Calculated properties

We ran DFT-r2SCAN on a Ga atom (neighbours O at 1.81, 1.84, 1.85 and 1.89 Å; nearest metal Ga at 2.92 Å; 4.47 Å from the defect) at an O vacancy (charge +1; the missing O was bonded to 1 Ga and 2 Zn; nearest metals Zn at 1.8 Å, Ga at 1.8 Å, Zn at 2.3 Å, Zn at 2.6 Å and Zn at 3.2 Å) in a-InGaZnO4 (remark: a learned potential made the glass; it may ionize in a larger cell; this form is never the stable one in HSE06) and found that its local s spin magnetization inside the PAW sphere is 0.005 electrons, its spin-up minus spin-down p occupancy of the atom's PAW sphere is 0.004 electrons and its d-orbital spin population in the atom's PAW sphere is 0.001 electrons.